{"compound": "ScTiCoIr", "space_group": "F-43m", "method": "DFT-r2SCAN", "abs. cross section per particle volume (small sphere in water, 400–700 nm) [μm²/μm³]": 10, "abs. cross section per particle volume (small sphere in water, 700–1350 nm) [μm²/μm³]": 4.7}
{"compound": "Pd5AuAl3", "space_group": "P6_3/mcm", "method": "DFT-r2SCAN", "abs. cross section per particle volume (small sphere in water, 400–700 nm) [μm²/μm³]": 28, "abs. cross section per particle volume (small sphere in water, 700–1350 nm) [μm²/μm³]": 3.6}